Computed values

## B<sub>2</sub>H<sub>6</sub> on rutile TiO<sub>2</sub>(110) with a chlorinated surface of 2.6 terminal and 2.6 bridging Cl per nm², coverage 0.87 per nm², reacted: split into B2H5 (on O) and H (on O), 1 B-H bond opened
RPBE-D3//r2SCAN+rVV10 results
remark: not checked against measurements; depends on the slab's thickness; other products may be lower
reactive adsorption energy relative to the gas-phase molecule (negative = exothermic): -1.23 eV

## few-layer WS<sub>2</sub> (N = 4, stacking order AbA BcB AbA BcB), registry given bottom first, anions in caps
optB86b-vdW results
remark: not checked against measurements; this method probably binds layers somewhat too strongly
interlayer binding energy per interface: 25.05 meV Å⁻²

## am-SiO<sub>2</sub> with a surface F concentration of 4.1 at./nm², C atom (bonded to 3 H and N; C-N 1.49 Å) of intact adsorbed Hf(NEtMe)4, θ = 0.69 nm⁻²
r2SCAN ΔSCF on r2SCAN+rVV10 geometries results
remark: its lab check passed, but had no case like this; one small patch, and a learned potential made the glass; the surface is metastable, as it has a lower form
E<sub>B</sub>(C 1s) (adsorbate-free surface E<sub>vac</sub> = 0, calibrated to one experimental line): 291.53 eV

## a-GeSe<sub>2</sub>, one CO2 molecule
transition-state theory on r2SCAN on r2SCAN+rVV10 geometries results
remark: not checked against measurements; a learned potential made the glass; uncertain by an order of magnitude or more; a real film may be far more permeable; in some cells counted from a lower form of the glass, or the top is approximate, as no saddle converged
log₁₀[P/(mol m⁻¹ s⁻¹ Pa⁻¹)] for the dilute gas at 200 °C, 5-cell median: -23.7
log₁₀[P/(mol m⁻¹ s⁻¹ Pa⁻¹)] for the dilute gas at 400 °C, 5-cell median: -21.1

## RuSi (Pm-3m, No. 221), Ga<sub>Ru</sub> center, chemical-potential range limited by precipitation of the pure elements or by vacancies forming spontaneously, without other compounds as competing phases
PBEsol on r2SCAN geometries results
remark: not checked against measurements; may not be converged with the cell's size
heat of solution of bulk gallium at the Ru-rich limit: 3.33 eV
heat of solution of bulk gallium at the Si-rich limit: 2.41 eV

## N<sub>2</sub>H<sub>4</sub>* decomposition to 2 NH<sub>2</sub>* on the (321) surface of molybdenum already carrying 2.4 cyclopentadienyl (Cp) groups per square nanometer, surface cell area 1.67 nm²
optB88-vdW//rev-vdW-DF2 results
remark: the same calculation in rev-vdW-DF2 missed its lab check on clean surfaces' barriers; the layer has a lower arrangement that the search missed; any barrier to entering the layer is left out
transition-state energy referenced to the vapour-phase reactant: -1.25 eV

## amorphous In-Ga-Zn oxide (In:Ga:Zn = 2:3:1), Ga atom (bonded to 4 O; to 5 O without the defect; 2.79 Å from the defect) at an O vacancy (charge +2; the missing O was bonded to 2 In and 1 Ga; nearest metals In at 2.1 Å, In at 2.4 Å, Ga at 2.8 Å, Ga at 3.1 Å and Zn at 3.3 Å)
r²SCAN results
remark: not checked against measurements; a learned potential made the glass; includes a lasting rearrangement of the glass; without the cell's charged background, about 0.2 eV higher per unit of positive charge; with the core hole its sign may differ
Ga 1s binding energy shift in the initial-state approximation, relative to the Ga mean in the pristine film: -0.07 eV
Ga 1s binding energy shift in the initial-state approximation, relative to the same atom without the defect: -0.29 eV

## monoclinic ZrO<sub>2</sub> (P2<sub>1</sub>/c, No. 14), N<sub>O</sub>–N<sub>O</sub> complex, charge -1, spin 1/2, on the O site with 4 Zr at a mean 2.21 Å and the O site with 4 Zr at a mean 2.21 Å, about Ci symmetry, nucleus: O with 3 Zr at 2.04 to 2.13 Å, 2.97 Å from the atom with the most spin, mean of 2 alike
DD-PBE0 on HSE06 geometries results
remark: this charge is never the stable one
¹⁷O Fermi contact term: -3.12 MHz
A<sub>dip</sub>(¹⁷O) (A∥ = A<sub>iso</sub> + 2A_dip): -1.29 MHz
¹⁷O nuclear quadrupole coupling e²Qq/h: -0.57 MHz
net spin within the atom's Voronoi cell: 0.006 electrons

## gas-phase addition reaction of OsO<sub>4</sub> with HF giving OsO<sub>3</sub>(OH)F
PBE0-D3(BJ)//ωB97X-D3(BJ) results
remark: not checked against measurements
H(products) − H(reactants) at 298 K: 56.0 kJ/mol

## clean m-HfO<sub>2</sub>(001), C atom (in C10H30N5Ta; bonded to 3 H and N; one of 10 alike) of reacted Ta(NMe2)5 (split into C8H24N4Ta (on Hf and O) and C2H6N (on Hf)), θ = 0.95 nm⁻²
r2SCAN+rVV10 results
remark: the surface is metastable, as it has a lower form; includes a rearrangement of the slab; other products may be lower
smallest bonded C–H distance: 1.09 Å
longest C–H bond length: 1.10 Å
internuclear distance of the carbon-nitrogen bond: 1.45 Å
perpendicular height above the outermost heavy atom of the adsorbate-free substrate: 1.5 Å

## WN (Pm-3m, No. 221), Nb<sub>i</sub> diffusion
r²SCAN results
QTAIM charge of Nb in the ground-state configuration: 1.76 e
magnetic moment of the niobium atom in the minimum-energy configuration: 0 μ_B
ΔV<sub>rel</sub> (ground state): 8.8 Å3
shortest Nb–N interatomic distance in the most stable configuration: 2.16 Å

## aqueous-phase scission of the aluminum–nitrogen bond in AlCl2(H2O)-NH2 (a molecular model for AlN) by HCl, 3 further explicit waters, etchant at 1 mol/L, its parts already together, a path on which the metal first binds the new group
ωB97M-V/SMD//B3LYP-D4 results
remark: this method missed its lab check; the change with temperature is unreliable; the metal has fewer neighbors than in many solids, so may react far more easily than its film; the metal may hold too few waters; ωB97M-V's barriers on metals are below measured ones
ΔG‡ at 80 °C (maximum rise in G from the reactants or any prior minimum): 83.7 kJ/mol
log10 of the Eyring rate constant per bond (s⁻¹) at 80 °C and 1 M preassociated etchant: 0.5